Simulation summary

| crystal | system | method | remark | thermodynamic threshold (T = 0 K) [eV] |
|---|---|---|---|---|
| gas-phase dissociative electron attachment e⁻ + WO2H(OiPr) → WO2(OiPr)⁻ + H | - | PBE0-D3(BJ)//ωB97X-D3(BJ) | not checked against measurements | 1.47 |
| the gas-phase dissociative ionization e⁻ + TiS → Ti⁺ + S + 2 e⁻ | - | ωB97M-V//ωB97X-D3(BJ) | not checked against measurements; unsure, as CCSD(T) disagrees | 10.97 |
| the gas-phase dissociative electron attachment e⁻ + Nb(NtBu)(NEt2)3 → Nb(NEt2)3 + NtBu⁻ | - | ωB97M-V//ωB97X-D3(BJ) | not checked against measurements | 5.32 |
| the gas-phase dissociative ionization e⁻ + NbOCl2 → NbCl2 + O⁺ + 2 e⁻ | - | ωB97M-V//ωB97X-D3(BJ) | not checked against measurements | 21.00 |
| gas-phase dissociative ionization e⁻ + SnMe3(NCO) → SnMe2(NCO) + CH3⁺ + 2 e⁻ | - | r2SCAN-D4//ωB97X-D3(BJ) | not checked against measurements | 12.80 |
| F-loss channel forming CF₃CH₂CHF⁻ in DEA to gaseous CF₃CH₂CHF₂ | parent molecule: 1,1,1,3,3-pentafluoropropane | CCSD(T)//ωB97X-D3(BJ) | not checked against measurements | 4.31 |
| the gas-phase dissociative electron attachment e⁻ + SiH2Cl → SiH2⁻ + Cl | - | ωB97M-V//ωB97X-D3(BJ) | not checked against measurements | 2.62 |
| gas-phase reaction e + RuI(CO) → Ru(CO) + I⁺ + 2e | - | B2GP-PLYP-D3(BJ)//ωB97X-D3(BJ) | not checked against measurements; includes a large, rough spin-orbit shift; a ground state's spin is unsure | 12.66 |
| gas-phase ion-pair formation e⁻ + SiHMe → SiMe⁺ + H⁻ + e⁻ | - | B2GP-PLYP-D3(BJ)//ωB97X-D3(BJ) | not checked against measurements | 9.57 |
| gas-phase dissociative ionization e⁻ + Ru(Me-amd)(CO) → Ru(Me-amd)⁺ + CO + 2 e⁻ | Me-amd: N,N'-dimethylacetamidinato | B2GP-PLYP-D3(BJ)//ωB97X-D3(BJ) | not checked against measurements | 8.54 |
| the gas-phase ion-pair formation e⁻ + B(vinyl)Cl2 → B(vinyl)Cl⁺ + Cl⁻ + e⁻ | - | ωB97M-V//ωB97X-D3(BJ) | not checked against measurements | 8.23 |
| the gas-phase dissociative electron attachment e⁻ + CoF2(NH2) → CoF2⁻ + NH2 | - | B2GP-PLYP-D3(BJ)//ωB97X-D3(BJ) | not checked against measurements; spin-contaminated | -0.28 |
| the gas-phase ion-pair formation e⁻ + MoFCl2 → MoCl2⁺ + F⁻ + e⁻ | - | B2GP-PLYP-D3(BJ)//ωB97X-D3(BJ) | not checked against measurements | 10.43 |
| gas-phase dissociative ionization e⁻ + HfCl3(NHMe) → HfCl2(NHMe) + Cl⁺ + 2 e⁻ | - | ωB97M-V//ωB97X-D3(BJ) | not checked against measurements | 18.30 |
| MoCl₂⁺ formation from gas-phase MoCl₃ (e⁻ + MoCl₃ → MoCl₂⁺ + Cl + 2e⁻) | - | ωB97M-V//ωB97X-D3(BJ) | not checked against measurements | 12.62 |
| the gas-phase dissociative ionization e⁻ + CuCp(PH3) → Cu(PH3)⁺ + Cp + 2 e⁻ | - | ωB97M-V//ωB97X-D3(BJ) | not checked against measurements | 9.34 |